1. AsNb4Ni in P4/mcc, titanium dopant on a niobium site, 1/16 substitution: DFT-r2SCAN mean density of states in a window of roughly ±0.4 eV centred on EF 0.826 states/eV per atom
2. H4PtSr2 in I4/mmm, cobalt dopant on a platinum site, 1/5 substitution: PBEsol+SOC total spin magnetic moment of the cell 0.999 μB, highest spin magnetic moment among all atomic sites 1.132 μB, largest single-atom μ_orb (magnitude) 0.202 μB
3. LaMgPd2Zn in I-4m2, (1 0 0) slab, 8.0 Å thin film: SOGGA calculated VBM–CBM gap 0.0 eV
4. GdLa2O3 in P-3m1: SevenNet-l3i5 (machine-learned potential) lowest zone-center optical phonon frequency (negative if imaginary) 70.84 cm-1